First-principles data

According to r2SCAN, La₃BiO₆ [P2₁/m] has a weighted surface energy γ̄ (Wulff shape) of 0.70 J m-2, a Wulff area ratio A_{hkl}/A_total for the dominant form of 46 %, an equilibrium crystal shape (ECS) flatness of 1.14, an equilibrium crystal shape (ECS) elongation of 1.014 and a formation energy of a 5 nm nanoparticle of -2.975 eV per atom.
At the r2SCAN level, RbC4O4N3H2 [P-1] shows a weighted surface energy γ̄ (Wulff shape) of 0.15 J m-2, a Wulff area ratio A_{hkl}/A_total for the dominant form of 25 %, an equilibrium crystal shape (ECS) flatness of 2.33, an equilibrium crystal shape (ECS) elongation of 1.24, a Wulff crystal sphericity of 0.77 and a formation energy of a 5 nm nanoparticle of -0.655 eV per atom.
At the r²SCAN+rVV10 level, Fe₄Co₅ [I4/mmm] shows a weighted surface energy γ̄ (Wulff shape) of 3.10 J m-2, an equilibrium crystal shape (ECS) flatness of 1.03, an equilibrium crystal shape (ECS) elongation of 1 and a formation energy of a 5 nm nanoparticle of 0.077 eV per atom.
At the LDA level, Sc₈ZrN₆ [R3̄] shows a weighted surface energy γ̄ (Wulff shape) of 1.57 J m-2, an equilibrium crystal shape (ECS) flatness of 1.229, an equilibrium crystal shape (ECS) elongation of 1 and a formation energy of a 5 nm nanoparticle of -1.691 eV per atom.
According to r2SCAN, W₂Al₃Ge [C2] has a weighted surface energy γ̄ (Wulff shape) of 2.008 J m-2, a Wulff area ratio A_{hkl}/A_total for the dominant form of 24 %, an equilibrium crystal shape (ECS) flatness of 1.02, an equilibrium crystal shape (ECS) elongation of 1.04, a Wulff crystal sphericity of 0.94 and a formation energy of a 5 nm nanoparticle of 0.157 eV per atom.
According to r2SCAN, MgCN₂ [I4̄2d] has a weighted surface energy γ̄ (Wulff shape) of 0.70 J m-2, a Wulff area ratio A_{hkl}/A_total for the dominant form of 40 %, an equilibrium crystal shape (ECS) flatness of 1, an equilibrium crystal shape (ECS) elongation of 2.134, a Wulff crystal sphericity of 0.88 and a formation energy of a 5 nm nanoparticle of -0.578 eV per atom.
According to r2SCAN, Sc₄GeTe₃ [P6₃/mmc] has a weighted surface energy γ̄ (Wulff shape) of 0.827 J m-2, a Wulff area ratio A_{hkl}/A_total for the dominant form of 45 %, an equilibrium crystal shape (ECS) flatness of 1, an equilibrium crystal shape (ECS) elongation of 1.21, a Wulff crystal sphericity of 0.94 and a formation energy of a 5 nm nanoparticle of -1.120 eV per atom.
According to r²SCAN+rVV10, BaLaCuSe₃ [Pnma] has a weighted surface energy γ̄ (Wulff shape) of 0.66 J m-2, a Wulff area ratio A_{hkl}/A_total for the dominant form of 37 %, an equilibrium crystal shape (ECS) flatness of 1.166, an equilibrium crystal shape (ECS) elongation of 1.05, a Wulff crystal sphericity of 0.92 and a formation energy of a 5 nm nanoparticle of -1.740 eV per atom.